{"compound": "copper molybdate-III", "system": "(0 0 1) surface, thickness t = 11.6 Å", "method": "GGA-PBEsol", "remark": "not the ground state; doubtful: two programs disagree under PBEsol", "magnetization M [Bohr magnetons per atom]": 0.14}
{"compound": "cubic Be6Mn8Si6O24SeS", "space_group": "P23, cubic", "method": "optB88-vdW+U", "remark": "not the ground state", "magnetization M [Bohr magnetons per atom]": 0.87}
{"compound": "Na3Li3ZnNi2O6", "space_group": "P31m", "method": "TASK", "magnetization M [Bohr magnetons per atom]": 0.27}
{"compound": "tetragonal CoPtNi2Al4", "space_group": "P4mm, tetragonal", "system": "(1 1 0) surface, thickness t = 8.1 Å", "method": "r²SCAN", "magnetization M [Bohr magnetons per atom]": 0.08}
{"compound": "tetragonal RhPtNi2", "space_group": "I-4m2, tetragonal", "system": "(1 0 0) surface, thickness t = 5.5 Å", "method": "r²SCAN", "magnetization M [Bohr magnetons per atom]": 0.76}
{"compound": "trigonal Cr3TeSe8", "space_group": "P-3m1, trigonal", "method": "rev-vdW-DF2", "magnetization M [Bohr magnetons per atom]": 0.56}
{"compound": "tetragonal MgCe2Ni2", "space_group": "P4/mbm, tetragonal", "system": "(1 0 0) surface, thickness t = 11.2 Å", "method": "r²SCAN", "remark": "doubtful: the cell isn't fully relaxed", "magnetization M [Bohr magnetons per atom]": 0.26}
{"compound": "CsCaMnCl6", "space_group": "C2", "system": "(100) surface, 13.8 Å film", "method": "HSE12", "magnetization M [Bohr magnetons per atom]": 0.44}
{"compound": "monoclinic VInF3", "space_group": "C2/m, monoclinic", "method": "HSE06", "magnetization M [Bohr magnetons per atom]": 0.50}
{"compound": "triclinic Ba2MnCrP4O14", "space_group": "P1, triclinic", "method": "HSE06", "magnetization M [Bohr magnetons per atom]": 0.41}
{"compound": "rhombohedral Mn2Se3", "space_group": "R-3, rhombohedral", "method": "HSE06", "magnetization M [Bohr magnetons per atom]": 1.60}
{"compound": "monoclinic BaPdMnGa", "space_group": "Cm, monoclinic", "method": "r²SCAN", "magnetization M [Bohr magnetons per atom]": 1.00}